DFT results

* bare W(110) surface, C atom (bonded to 3 H and C) of intact adsorbed Si(nPr)Cl3, 0.88 nm⁻² coverage: r²SCAN ΔSCF on r²SCAN+rVV10 geometries (remark: its lab check passed, but had no case like this; at best metastable, as a reacted form is lower) core-level C 1s binding energy (from the Fermi level, calibrated to one measured line) 284.75 eV
* monoclinic ZrO2(001) hydroxylated to 7.5 bridged OH groups/nm², C atom (in C9H17N2Zr; bonded to 3 H and N; C-N 1.47 Å; one of 2 alike) of the adsorbed product of the step O-H* + ZrCp(NMe2)3 → O-Zr(C5H5)(NMe2)2* + HNMe2, 0.93 nm⁻² coverage: HSE06 ΔSCF on r²SCAN+rVV10 geometries (remark: its lab check passed, but had no case like this; the product may have lower forms) core-level C 1s binding energy (from the vacuum level of the adsorbate-free surface, calibrated to one measured line) 290.43 eV